{"formula": "CdI2-type GeI2", "case": "biaxially strained by -0.75% in the (0001) plane", "xc": "r²SCAN+rVV10", "strain normal to the (0001) plane [%]": 0.545}
{"formula": "L21 ScCu2In", "xc": "HSE06 hybrid DFT", "density of states within about 0.2 eV of the Fermi level [states/eV per atom]": 0.281, "mean Fermi velocity [10⁵ m/s]": 7.569}
{"formula": "Cu2MnSnTeSe3", "sg": "Cm", "xc": "SevenNet-0 (machine-learned potential)", "shear modulus (Hill average) [GPa]": 11.61, "Young's modulus (Hill average) [GPa]": 32.25, "Poisson's ratio (Hill average)": 0.389, "longitudinal speed of sound in a polycrystal [km/s]": 3.442, "transverse speed of sound in a polycrystal [km/s]": 1.467, "elastic Debye temperature [K]": 167.5}
{"formula": "In4Al4NAs7", "sg": "R3m", "case": "at 1 GPa", "xc": "GAM", "volume [Å³ per atom]": 25.0}
{"formula": "NbZr2Zn3", "sg": "P4/mmm, #123", "xc": "SevenNet-l3i5 (machine-learned potential)", "volume [Å³ per atom]": 18.0}
{"formula": "CuGaZn", "sg": "P4/nmm", "xc": "DFT-LDA", "energy of formation [eV per atom]": -0.02}
{"formula": "NbVAl6", "sg": "P4/mmm, #123", "xc": "DFT (PBEsol)", "elastic constant C33 [GPa]": 278.3, "elastic constant C44 [GPa]": 107.6, "Poisson's ratio (Hill average)": 0.177, "longitudinal speed of sound in a polycrystal [km/s]": 8.051, "transverse speed of sound in a polycrystal [km/s]": 5.044, "elastic Debye temperature [K]": 669.9}
{"formula": "LiBiTe2", "sg": "R-3m, #166", "xc": "PET-OMAD-S (machine-learned potential)", "lowest optical phonon at the zone centre (negative if imaginary) [cm⁻¹]": 59.77}
{"formula": "Rh2PtGa", "sg": "P4/mmm, #123", "xc": "r2SCAN meta-GGA", "resistivity times mean free path, ρλ (in the basal plane) [10⁻¹⁶ Ω m²]": 8.606, "resistivity times mean free path, ρλ (along c) [10⁻¹⁶ Ω m²]": 7.142}
{"formula": "CdAl4As4S", "sg": "R3m, #160", "case": "biaxially strained by +1% in the (10-10) plane", "xc": "DFT (PBEsol)", "remark": "doubtful", "mean electronic relative permittivity": 8.966, "long-wavelength refractive index (mean over directions)": 2.994}
{"formula": "ordered In0.25Al0.75Sb", "sg": "I-42m, #121", "case": "biaxially strained by +1% in the (100) plane", "xc": "HSE06 hybrid DFT", "calculated smallest direct gap [eV]": 1.542}
{"formula": "HfTaGaC", "sg": "P-3m1", "xc": "OFR2", "energy of formation [eV per atom]": -0.71}
{"formula": "Mg3Ta2NbPt6", "sg": "Cmmm, #65", "xc": "DFT-LDA", "volume [Å³ per atom]": 15.4}
{"formula": "Pb2CaS3", "sg": "P-3m1", "xc": "DFT-LDA", "volume [Å³ per atom]": 23.9}
{"formula": "Zr4CdGa", "sg": "I422", "case": "-1% uniaxial strain along [110]", "xc": "r2SCAN meta-GGA", "lowest optical phonon at the zone centre (negative if imaginary) [cm⁻¹]": 89.34}
{"formula": "NiAsS", "sg": "Pmn21, #31", "xc": "r2SCAN meta-GGA", "density of states within about 0.2 eV of the Fermi level [states/eV per atom]": 0.594}
{"formula": "ordered CsK0.5Rb0.5PtC2", "sg": "Cm, #8", "case": "(010) biaxial strain, ε∥ = -3%, ε⊥ = 0", "xc": "DFT (PBEsol)", "energy relative to the unstrained cell [meV/atom]": 30.15, "mean in-plane stress, positive in tension [GPa]": -6.495}
{"formula": "ordered Sc0.25Al0.75N", "sg": "Amm2, #38", "xc": "DFT-LDA", "calculated band gap [eV]": 2.78}
{"formula": "GeHgSe2", "sg": "R3m, #160", "xc": "DFT-LDA", "remark": "without LO-TO splitting", "top optical phonon [cm⁻¹]": 254}
{"formula": "TiWAl", "sg": "Cmcm", "xc": "HSE06 hybrid DFT", "volume [Å³ per atom]": 15.6}
{"formula": "rhombohedral Sb2Te3", "sg": "R-3m", "case": "+2.4% shear strain between [11-20] and [0001]", "xc": "rVV10", "lowest optical phonon at the zone centre (negative if imaginary) [cm⁻¹]": 43.07}
{"formula": "Sr2Mg3O5", "sg": "Immm, #71", "xc": "WC", "calculated band gap [eV]": 1.86}
{"formula": "MgCdHgS3", "sg": "Cm", "xc": "r2SCAN meta-GGA", "transverse speed of sound in a polycrystal [km/s]": 1.895, "elastic Debye temperature [K]": 218.5}
{"formula": "Sr2PtAl", "sg": "R3m, #160", "case": "uniaxial strain ε = +2% along [11-20]", "xc": "HISS", "density of states within about 0.2 eV of the Fermi level [states/eV per atom]": 0.650, "mean Fermi velocity [10⁵ m/s]": 5.420, "uniaxial stress, positive in tension [GPa]": 0.673}
{"formula": "chalcopyrite-type CuPN2", "case": "uniaxial strain ε = +0.75% along [110]", "xc": "r2SCAN meta-GGA", "remark": "without LO-TO splitting", "top optical phonon [cm⁻¹]": 1026}
{"formula": "PdAgO2", "sg": "C2/m, #12", "xc": "HSE06 hybrid DFT", "calculated band gap [eV]": 1.35}
{"formula": "Ta2Ni", "sg": "I4/mmm, #139", "xc": "N12", "density of states within about 0.2 eV of the Fermi level [states/eV per atom]": 0.927, "mean Fermi velocity [10⁵ m/s]": 3.863}
{"formula": "RhNiCu2", "sg": "Pmm2, #25", "xc": "DFT (PBEsol)", "bulk modulus [GPa]": 199}
{"formula": "D022 VPt3", "case": "uniaxial strain ε = +0.75% along [110]", "xc": "DFT (PBEsol)", "remark": "without LO-TO splitting", "top optical phonon [cm⁻¹]": 182}
{"formula": "Ga2AlP3", "sg": "I-4m2", "case": "+0.75% biaxial strain in the (001) plane", "xc": "r2SCAN meta-GGA", "strain normal to the (001) plane [%]": -0.658}
{"formula": "CdSc2S4", "sg": "P-42m, #111", "xc": "DFT (PBEsol)", "static permittivity": 9.4}
{"formula": "LaScCu2O2Te2", "sg": "P4mm", "xc": "MACE-MPA-0 (machine-learned potential)", "remark": "doubtful: the cell is unstable against strain in DFT", "elastic constant C11 [GPa]": 126.2, "elastic constant C12 [GPa]": 34.72, "elastic constant C13 [GPa]": 41.28, "elastic constant C33 [GPa]": 79.49, "elastic constant C44 [GPa]": -48.26}